Relaxed structures from a DFT study of interstitial O near the interface of GeO2 on Ge(001)

They can include metastable forms and reference structures, such as a clean host or a free molecule. Learned potentials proposed many of the starting structures, and made any amorphous part.

A periodic cell (Ge124H6O64, charge -1, net moment 1 μB), relaxed in HSE06:
194
Lattice="11.3532 0 0 0 11.3532 0 0.4811 -0.3806 28.5721" pbc="T T T"
O 5.014 4.862 0.136
H 4.323 9.3 0.077
O 5.793 0.56 0.609
O 3.172 2.846 0.812
O 8.591 8.242 0.794
H 11.147 5.437 1.016
Ge 7.208 1.365 1.34
Ge 2.024 7.434 1.297
Ge 9.772 9.478 1.325
Ge 1.99 1.675 1.455
Ge 4.28 4.039 1.518
Ge 10.189 4.369 1.548
Ge 3.854 9.168 1.513
Ge 7.474 7.128 1.674
Ge 0.19 8.392 2.665
Ge 3.046 11.188 2.714
Ge 8.604 11.185 2.661
Ge 0.181 2.748 2.757
Ge 5.904 2.79 2.84
Ge 2.934 5.63 2.752
Ge 5.739 8.352 2.861
Ge 8.745 5.597 3.039
Ge 10.072 1.258 4.088
Ge 1.517 9.879 4.144
Ge 4.484 1.254 4.17
Ge 1.548 4.191 4.202
Ge 7.186 9.855 4.18
Ge 7.256 4.165 4.319
Ge 4.395 6.9 4.27
Ge 10.221 7.045 4.282
Ge 3.009 2.709 5.533
Ge 8.701 2.674 5.593
Ge 2.947 8.408 5.56
Ge 8.662 8.444 5.569
Ge 0.098 11.239 5.587
Ge 5.798 5.531 5.71
Ge 0.199 5.573 5.692
Ge 5.847 11.246 5.663
Ge 1.554 1.313 6.963
Ge 10.093 4.121 7.022
Ge 7.255 7.009 7.007
Ge 4.386 9.799 6.998
Ge 10.052 9.831 7.043
Ge 7.283 1.299 7.06
Ge 4.383 4.082 7.066
Ge 1.607 6.998 7.074
Ge 0.158 2.705 8.429
Ge 8.647 5.55 8.395
Ge 5.811 8.393 8.426
Ge 11.472 8.382 8.434
Ge 2.952 11.222 8.375
Ge 5.825 2.683 8.457
Ge 2.987 5.534 8.473
Ge 8.658 11.228 8.492
Ge 4.366 1.251 9.822
Ge 7.244 4.147 9.831
Ge 10.045 6.949 9.843
Ge 1.562 9.803 9.818
Ge 10.108 1.295 9.879
Ge 1.556 4.107 9.881
Ge 4.426 6.958 9.867
Ge 7.203 9.805 9.881
Ge 8.668 2.747 11.24
Ge 2.985 8.399 11.24
Ge 2.976 2.647 11.268
Ge 5.821 5.516 11.275
Ge 11.451 5.521 11.252
Ge 8.608 8.35 11.265
Ge 5.732 11.198 11.274
Ge 11.527 11.194 11.262
Ge 7.16 1.354 12.568
Ge 1.546 6.959 12.599
Ge 10.075 9.776 12.626
Ge 1.607 1.201 12.727
Ge 4.398 4.076 12.669
Ge 10.072 4.119 12.732
Ge 7.191 6.943 12.718
Ge 4.34 9.792 12.763
Ge 8.575 -0.096 13.864
Ge 2.91 5.483 13.982
Ge 11.506 8.344 14.044
Ge 11.522 2.621 14.069
Ge 5.806 2.686 14.133
Ge 8.629 5.555 14.133
Ge 5.702 8.304 14.142
Ge 2.949 11.16 14.291
Ge 7.257 9.797 15.288
Ge 9.987 1.219 15.362
Ge 1.596 4.053 15.459
Ge 4.192 6.861 15.517
Ge 10.137 6.929 15.503
Ge 4.49 1.226 15.647
Ge 7.224 4.135 15.567
Ge 1.424 9.705 15.667
Ge 9.122 8.894 16.539
Ge 10.81 10.731 16.69
Ge 6.202 -0.063 16.846
Ge 8.926 2.88 16.8
Ge 11.334 5.248 16.82
Ge 3.311 2.999 16.912
Ge 5.596 5.426 16.873
Ge 2.713 8.124 17.073
O 10.093 4.088 17.297
H 7.22 0.893 17.445
O 4.058 9.193 17.416
O 4.481 4.198 17.518
H 0.596 5.673 18.135
O 6.296 6.458 18.15
O 8.425 8.746 18.175
O 10.781 0.092 18.33
O 8.496 2.208 18.393
O 2.522 2.459 18.405
Ge 5.11 10.002 18.537
O 2.161 7.402 18.647
O 10.733 7.462 19.346
O 4.075 -0.205 19.375
O 6.76 3.965 19.599
Ge 6.397 7.23 19.714
Ge 9.238 8.333 19.657
O 5.692 8.822 19.706
O 1.116 9.716 19.679
Ge 1.001 7.985 19.819
Ge 8.262 3.086 19.866
Ge 11.079 10.751 19.888
Ge 2.619 2.986 20.058
O 9.645 4.07 20.221
O 3.868 4.171 20.297
O 1.132 3.792 20.443
O 8.019 7.353 20.405
O 9.728 9.794 20.492
Ge 5.511 4.469 20.733
O 11.519 0.684 20.943
O 5.616 6.197 20.903
Ge 3.997 0.307 21.017
O 2.864 1.617 21.105
O 8.037 2.001 21.213
Ge 10.99 3.92 21.315
O 5.605 0.8 21.472
O 1.254 7.603 21.502
O 3.53 10.308 21.997
Ge 6.593 2.027 22.193
O 5.902 3.632 22.217
O 10.953 5.414 22.162
O 10.73 2.724 22.544
Ge 11.293 1.083 22.621
O 5.703 8.461 22.633
Ge 0.459 6.752 22.812
O 10.135 -0.024 23.249
Ge 4.461 9.55 23.253
O 10.475 7.562 23.642
O 1.339 1.012 23.661
O 3.416 2.91 23.663
O 7.727 6.463 23.72
O 6.989 1.641 23.827
Ge 6.142 7.216 23.804
O 1.752 6.3 23.895
O 4.704 6.186 23.99
H 3.921 3.612 24.083
O 3.277 8.664 24.175
O 5.082 10.87 24.21
Ge 2.108 2.262 24.607
Ge 9.257 6.742 24.625
Ge 3.22 6.971 24.585
O 7.959 10.454 24.619
Ge 6.599 0.187 24.699
Ge 9.576 -0.239 24.893
O 0.96 3.533 24.899
O 10.034 5.259 25.129
O 6.07 8.259 25.211
O 10.466 9.811 25.607
H 9.593 1.038 25.707
O 2.802 1.543 26.032
Ge 11.226 4.316 25.997
O 8.752 7.648 26.043
O 3.101 6.698 26.303
O 6.454 0.707 26.356
O 1.693 10.247 26.467
Ge 7.121 8.029 26.567
O 10.369 3.024 26.815
O 0.506 7.762 26.891
Ge 11.549 9.468 26.901
Ge 2.669 0.178 27.093
O 0.851 5.128 27.199
O 6.429 6.62 27.304
Ge 1.745 6.635 27.44
O 4.211 10.788 27.446
O 6.923 9.476 27.518
Ge 5.944 10.946 27.586
O 8.112 4.344 27.688
Ge 9.354 3.228 28.241
O 10.858 9.913 28.443
O 1.807 0.667 28.522
Ge 6.963 5.423 28.467
O 8.613 1.659 28.558

A periodic cell (Ge248H12O127), relaxed in HSE06:
387
Lattice="11.3532 11.3532 0 -11.3532 11.3532 0 0.4811 -0.3806 28.5721" pbc="T T T"
H -7.021 9.296 0.061
H 4.331 9.3 0.065
O -6.345 16.193 0.14
O 5.009 16.193 0.141
O -5.543 11.886 0.577
O 5.81 11.894 0.577
O -2.77 8.243 0.813
O -8.194 14.183 0.848
O -2.77 19.592 0.813
O 3.158 14.182 0.851
H -0.188 5.439 1.031
H -0.189 16.787 1.034
Ge 2.021 7.422 1.29
Ge -1.585 9.478 1.332
Ge -4.151 12.708 1.318
Ge 7.204 12.712 1.319
Ge 2.022 18.776 1.291
Ge -1.585 20.829 1.327
Ge -1.166 4.371 1.526
Ge -7.494 9.165 1.492
Ge 3.858 9.164 1.496
Ge -9.385 13.007 1.451
Ge 1.97 13.003 1.456
Ge -7.079 15.384 1.527
Ge 4.275 15.384 1.528
Ge -1.167 15.719 1.53
Ge -3.897 7.118 1.655
Ge -3.897 18.468 1.657
Ge 0.195 8.387 2.671
Ge -8.302 11.174 2.712
Ge -2.748 11.195 2.663
Ge 3.052 11.172 2.719
Ge 8.606 11.195 2.66
Ge 0.195 19.74 2.67
Ge 0.171 2.752 2.755
Ge 2.934 5.637 2.761
Ge -5.447 14.129 2.835
Ge 0.171 14.101 2.758
Ge 5.906 14.131 2.837
Ge 2.935 16.991 2.761
Ge -5.616 8.36 2.859
Ge 5.736 8.358 2.86
Ge -2.614 5.592 3.024
Ge -2.615 16.941 3.025
Ge -9.831 9.877 4.15
Ge -1.281 12.614 4.094
Ge 10.074 12.616 4.09
Ge 1.542 4.194 4.195
Ge -4.168 9.864 4.174
Ge 1.52 9.875 4.154
Ge 7.185 9.863 4.172
Ge -6.865 12.6 4.164
Ge 4.489 12.6 4.166
Ge 1.541 15.547 4.195
Ge -4.095 4.162 4.313
Ge 4.398 6.909 4.278
Ge -1.141 7.036 4.272
Ge -4.097 15.511 4.314
Ge 4.399 18.265 4.276
Ge -1.141 18.386 4.269
Ge -8.335 14.077 5.533
Ge 3.017 14.077 5.534
Ge -2.64 2.689 5.603
Ge -8.39 8.424 5.583
Ge 2.961 8.421 5.586
Ge -2.68 8.455 5.571
Ge -11.237 11.257 5.593
Ge 0.11 11.253 5.598
Ge -2.641 14.039 5.606
Ge -2.681 19.804 5.567
Ge 0.2 5.58 5.694
Ge 5.854 11.25 5.67
Ge -5.5 11.252 5.67
Ge -5.539 16.895 5.709
Ge 0.199 16.932 5.693
Ge 5.815 16.899 5.708
Ge -1.249 4.135 7.037
Ge -4.081 7.023 7.011
Ge -6.951 9.818 7.023
Ge -1.291 9.845 7.043
Ge 4.401 9.816 7.023
Ge -9.78 12.687 6.97
Ge 1.568 12.685 6.968
Ge -1.25 15.486 7.037
Ge -4.083 18.371 7.011
Ge -1.288 21.197 7.027
Ge 1.607 7.003 7.078
Ge -4.065 12.661 7.061
Ge 7.29 12.662 7.056
Ge -6.959 15.453 7.061
Ge 4.395 15.456 7.057
Ge 1.607 18.359 7.072
Ge 0.186 2.731 8.449
Ge -2.682 5.582 8.416
Ge -5.508 8.415 8.448
Ge 0.14 8.411 8.45
Ge 5.843 8.412 8.447
Ge -8.373 11.263 8.404
Ge 2.976 11.261 8.4
Ge 0.183 14.08 8.449
Ge -2.684 16.93 8.418
Ge 0.138 19.768 8.439
Ge 3.011 5.558 8.485
Ge 8.686 11.246 8.485
Ge -2.674 11.251 8.502
Ge -5.508 14.066 8.464
Ge 5.846 14.068 8.457
Ge 3.01 16.916 8.479
Ge -4.097 4.178 9.835
Ge -9.774 9.837 9.823
Ge 1.584 9.834 9.829
Ge 4.395 12.656 9.839
Ge -4.097 15.526 9.843
Ge -1.224 1.309 9.873
Ge 1.582 4.144 9.901
Ge -6.907 6.986 9.875
Ge -1.278 6.98 9.865
Ge 4.447 6.981 9.881
Ge -4.112 9.83 9.902
Ge 7.251 9.829 9.884
Ge -6.955 12.654 9.853
Ge -1.228 12.671 9.889
Ge 1.582 15.497 9.891
Ge -1.279 18.34 9.853
Ge -2.656 2.774 11.226
Ge -8.345 8.438 11.248
Ge 0.196 -0.129 11.279
Ge 3.018 2.716 11.313
Ge 5.846 5.548 11.302
Ge -5.513 5.551 11.295
Ge 0.146 5.577 11.292
Ge -2.688 8.394 11.308
Ge 3.012 8.433 11.257
Ge 8.664 8.394 11.299
Ge -5.568 11.244 11.295
Ge 0.198 11.226 11.283
Ge 5.794 11.247 11.263
Ge -2.657 14.137 11.253
Ge 3.023 14.077 11.303
Ge 0.146 16.935 11.271
Ge -4.134 12.735 12.604
Ge 7.205 12.75 12.573
Ge 1.595 18.361 12.635
Ge 1.625 1.252 12.72
Ge -1.25 4.133 12.71
Ge 4.425 4.148 12.742
Ge -4.125 6.971 12.719
Ge 1.584 7.023 12.66
Ge 7.234 6.973 12.724
Ge -1.21 9.799 12.694
Ge 4.408 9.834 12.725
Ge 10.133 9.803 12.682
Ge 1.634 12.613 12.708
Ge -1.255 15.536 12.718
Ge 4.427 15.505 12.742
Ge -6.989 9.84 12.751
Ge -2.7 11.299 13.923
Ge 8.625 11.315 13.883
Ge 0.219 14.071 14.045
Ge 0.215 2.683 14.083
Ge -2.687 5.555 14.107
Ge 2.964 5.606 14.094
Ge -5.596 8.371 14.129
Ge 5.775 8.371 14.142
Ge 2.97 16.961 14.095
Ge 0.236 19.736 14.119
Ge 0.234 8.409 14.166
Ge 3.048 11.245 14.219
Ge -5.5 14.068 14.154
Ge 5.863 14.079 14.152
Ge -2.679 16.958 14.155
Ge -8.365 11.236 14.279
Ge -4.101 9.884 15.308
Ge 7.301 9.867 15.306
Ge 10.054 12.606 15.367
Ge -1.299 12.686 15.352
Ge 1.618 4.123 15.493
Ge -1.187 6.893 15.489
Ge 1.609 15.481 15.486
Ge -1.18 18.329 15.546
Ge -4.094 4.176 15.576
Ge 4.259 7.039 15.62
Ge 4.526 12.62 15.637
Ge -4.11 15.536 15.561
Ge 4.272 18.387 15.627
Ge 1.646 9.82 15.682
Ge -6.844 12.623 15.655
Ge 1.545 21.129 15.718
Ge -2.432 8.671 16.552
Ge 9.158 8.952 16.558
Ge 10.884 10.776 16.718
Ge -2.415 2.875 16.792
Ge -0.133 11.113 16.756
Ge -2.424 14.278 16.792
Ge 3.326 3.044 16.915
Ge -0.022 5.253 16.883
Ge 5.628 5.473 16.877
Ge -5.356 11.138 16.926
Ge 6.017 11.128 16.9
Ge 3.32 14.383 16.9
Ge -0.013 16.636 16.885
Ge 5.633 16.82 16.908
O -1.129 9.707 17.154
O -1.241 4.061 17.322
Ge 2.939 8.408 17.289
O -1.284 15.496 17.322
Ge 2.936 19.754 17.278
O 4.49 4.256 17.497
O 4.489 15.588 17.471
H -4.436 11.978 17.811
H 6.91 11.976 17.805
O -3.168 8.415 18.136
H 0.548 5.68 18.214
O 6.386 6.413 18.179
O 8.42 8.797 18.169
H 0.602 17.003 18.215
O -5.05 6.347 18.283
O 10.836 11.494 18.35
O -2.882 13.512 18.325
O 8.452 13.503 18.333
O 2.544 2.464 18.389
Ge -6.677 9.719 18.41
Ge 4.702 9.718 18.399
O -0.109 11.86 18.359
O 2.559 13.827 18.39
O 2.031 7.444 18.54
O 2.087 18.776 18.562
O -7.41 11.073 19.278
O 3.973 11.07 19.271
O -0.671 18.835 19.34
O -0.736 7.49 19.424
Ge -2.206 8.437 19.596
O -5.893 8.716 19.639
O 5.526 8.725 19.617
O 1.072 9.727 19.635
O 6.753 15.235 19.586
O -4.587 15.253 19.571
Ge 6.37 7.206 19.737
Ge -2.148 19.738 19.663
O 1.109 21.059 19.68
Ge -4.974 7.24 19.788
Ge 0.908 8.006 19.78
Ge -0.23 10.878 19.793
Ge -3.093 14.359 19.829
Ge 8.255 14.357 19.834
Ge 0.962 19.328 19.796
Ge 11.095 10.771 19.905
Ge 2.624 2.963 20.056
Ge 2.644 14.329 20.056
O -1.708 3.98 20.184
O -1.734 10.033 20.152
O -1.693 15.316 20.19
O 3.871 4.154 20.271
O 3.878 15.54 20.276
O 1.132 3.752 20.447
O 7.967 7.455 20.438
O -3.417 7.606 20.542
O 9.725 9.838 20.49
O 1.147 15.101 20.467
Ge -5.83 15.755 20.712
Ge 5.531 15.774 20.731
O 5.651 6.126 20.92
Ge -7.382 11.581 20.931
Ge 3.994 11.585 20.922
O 0.193 0.682 20.974
O -5.644 6.133 20.993
O 0.21 11.997 21.021
O -8.463 12.932 21.072
O 2.922 12.94 21.063
O -3.32 13.249 21.15
O 8.047 13.256 21.166
Ge -0.376 3.879 21.3
O -5.757 12.05 21.349
Ge -0.366 15.211 21.313
O 1.227 7.587 21.447
O 5.62 12.041 21.353
O 1.238 18.902 21.462
O -7.854 10.246 21.931
O 3.52 10.243 21.914
O -0.432 5.396 22.106
Ge -4.777 13.263 22.113
Ge 6.583 13.267 22.118
O -0.437 16.732 22.113
O -5.461 14.871 22.17
O 5.88 14.865 22.181
Ge -0.073 1.073 22.65
O -0.634 2.714 22.561
O -5.692 8.413 22.583
O 5.678 8.403 22.587
O -0.639 14.051 22.574
Ge -0.091 12.403 22.673
Ge 0.423 6.737 22.757
Ge 0.425 18.063 22.776
Ge -6.935 9.499 23.203
Ge 4.434 9.502 23.191
O -1.268 11.302 23.275
O 10.123 11.31 23.259
O 3.416 2.884 23.645
O -0.918 7.543 23.59
O 3.401 14.207 23.639
O -0.915 18.883 23.596
O 1.326 1 23.688
O -3.66 6.409 23.687
Ge -5.248 7.158 23.744
O 1.298 12.331 23.727
O -4.376 12.883 23.746
O -3.658 17.764 23.7
Ge 6.11 7.165 23.769
O 6.985 12.891 23.753
O 1.707 6.287 23.855
O 1.705 17.621 23.878
H 3.929 3.591 24.047
O 4.664 6.145 23.965
H 3.922 14.913 24.033
O 4.659 17.49 23.952
O -8.12 8.622 24.13
O 3.247 8.632 24.124
O -6.312 10.817 24.163
O 5.058 10.816 24.154
Ge 3.181 6.943 24.544
Ge 2.114 2.257 24.606
Ge -2.127 6.714 24.578
O -3.431 10.373 24.634
O 7.944 10.38 24.612
Ge 2.105 13.594 24.616
Ge -2.123 18.062 24.591
Ge 3.184 18.285 24.552
Ge -4.789 11.465 24.658
Ge 6.579 11.465 24.653
O 0.982 3.544 24.898
Ge -1.826 11.064 24.915
Ge 9.548 11.07 24.893
O 0.989 14.896 24.908
O -1.321 5.251 25.101
O -1.319 16.597 25.11
O -5.33 8.201 25.158
O 6.037 8.217 25.173
O -0.904 9.778 25.62
O 10.454 9.777 25.609
H -1.84 12.332 25.743
H 9.537 12.34 25.719
Ge -0.132 4.315 25.974
O -2.639 7.613 26
O -8.549 12.897 26.039
Ge -0.127 15.663 25.983
O -2.629 18.964 26.013
O 2.804 12.891 26.05
O 3.064 6.691 26.27
O -4.94 12.029 26.304
O 6.431 12.017 26.302
O 3.074 18.033 26.278
Ge -4.273 8 26.509
Ge 7.093 8.001 26.525
O -9.673 10.24 26.466
O 1.684 10.227 26.475
O -0.988 3.019 26.791
O -0.984 14.366 26.798
Ge 0.182 9.463 26.915
O 0.493 19.111 26.938
Ge 0.185 20.817 26.906
O 0.48 7.756 26.951
Ge -8.695 11.526 27.085
Ge 2.663 11.515 27.089
O 0.827 5.121 27.202
O 0.826 16.476 27.211
O -4.96 6.605 27.289
O 6.399 6.602 27.289
Ge 1.733 6.62 27.427
Ge 1.738 17.973 27.429
O -4.472 9.442 27.471
O 6.895 9.441 27.488
O -7.161 10.783 27.47
O 4.201 10.775 27.461
Ge -5.423 10.927 27.554
Ge 5.939 10.924 27.555
O -3.247 4.342 27.676
O -3.246 15.691 27.678
Ge -1.999 3.228 28.214
Ge -1.999 14.576 28.218
Ge -4.408 5.415 28.441
Ge -4.406 16.764 28.444
O -0.509 21.269 28.448
O -0.509 9.923 28.456
O -9.562 12.013 28.517
O 1.799 11.999 28.524
O -2.739 13.01 28.551
O 8.617 13.015 28.552
